First-principles data

RPBE predicts that Nb migration by the vacancy mechanism in W (space group Im-3m) (path: the lowest for long-range travel, on W's site, paired with a vacancy of W) (remark: the same calculation in PBEsol missed its lab check) has an activation volume for migration (positive when the barrier increases with pressure) of 0.8 Å^3, a rate of change of the diffusion barrier with equibiaxial tensile strain in the (110) plane, lowest value over orientations of -71 meV/%, a highest slope of migration energy vs. tensile biaxial strain in the (110) plane among hop orientations of 42 meV/%, a smallest signed change in migration barrier per unit tensile strain over all orientations, uniaxial stress along [100] of -8 meV/% and a (∂Em/∂ε)_max over orientations, uniaxial stress along [100], tension positive of -4 meV/%.
DFT-r2SCAN gives Se migration by the vacancy mechanism in zinc-blende GaAs (space group F-43m) (path: the lowest for long-range travel, on As's site, paired with a vacancy of As, charge +2) (remark: the pair may not be bound; a rival form or path lies close; this method missed its lab check) an activation volume for migration (positive when the barrier increases with pressure) of 9.5 Å^3, a rate of change of the diffusion barrier with equibiaxial tensile strain in the (001) plane, lowest value over orientations of -145 meV/%, a highest slope of migration energy vs. tensile biaxial strain in the (001) plane among hop orientations of 122 meV/%, a smallest signed change in migration barrier per unit tensile strain over all orientations, uniaxial stress along [110] of -111 meV/% and a (∂Em/∂ε)_max over orientations, uniaxial stress along [110], tension positive of 66 meV/%.
DFT-HSE06 gives Mo migration by the interstitial mechanism in BN (space group F-43m) (path: the lowest for long-range travel, charge +2) (remark: a rival form or path lies close; not checked against measurements) an activation volume for migration (positive when the barrier increases with pressure) of -3.3 Å^3, a rate of change of the diffusion barrier with equibiaxial tensile strain in the (001) plane, lowest value over orientations of 71 meV/%, a highest slope of migration energy vs. tensile biaxial strain in the (001) plane among hop orientations of 209 meV/%, a smallest signed change in migration barrier per unit tensile strain over all orientations, uniaxial stress along [110] of -30 meV/% and a (∂Em/∂ε)_max over orientations, uniaxial stress along [110], tension positive of 230 meV/%.
DFT-r2SCAN gives diffusion of O-site N via O vacancies in hafnium(IV) silicate (space group I4_1/amd) (path: the lowest for long-range travel along one line, charge -1) (remark: a rival form or path lies close; not checked against measurements) an activation volume for migration (positive when the barrier increases with pressure) of 5.0 Å^3, a rate of change of the diffusion barrier with equibiaxial tensile strain in the (001) plane of -90 meV/%, a smallest signed change in migration barrier per unit tensile strain over all orientations, uniaxial stress along [100] of -58 meV/% and a (∂Em/∂ε)_max over orientations, uniaxial stress along [100], tension positive of -27 meV/%.